HSE06-D3(BJ)//r²SCAN+rVV10 run on Si(110) with a single hydrogen atom chemisorbed on each first-layer silicon atom, etch step (*Si)SiH3 + H(g) → *Si• + SiH4(g) (H• breaking the last Si-Si back bond; once the site has reacted with 2 H2), periodic slab with a lateral area of 1.25 nm² (remark: this method missed its lab check on barriers; no saddle was found; semilocal DFT tends to lower or remove radicals' barriers) finished: maximum energy increase from any state to any later state along the reaction path, counting desorption = 0.34 eV
BEEF-vdW on rescaled rev-vdW-DF2 geometries run on diffusion of subsurface N toward the Mo(111) surface, 1.9 N atoms/nm², from the lowest-energy site at a depth of 2.15–4.3 Å to the lowest-energy site within 2.15 Å below the surface finished: overall electronic energy barrier (w/o ZPVE) = 1.10 eV